Simulation summary

Zr2SiGeO8 (I-4m2, #119) by GGA-PBEsol -> cell volume per atom 11 Å³/atom
Ba3Al2SnO9 (P-3m1) by GGA-PBEsol -> cell volume per atom 13 Å³/atom
Ti2TaNbMo12 (I4/mmm) by GGA-PBEsol -> cell volume per atom 16 Å³/atom
TiVMoPt (F-43m) by r²SCAN -> cell volume per atom 15 Å³/atom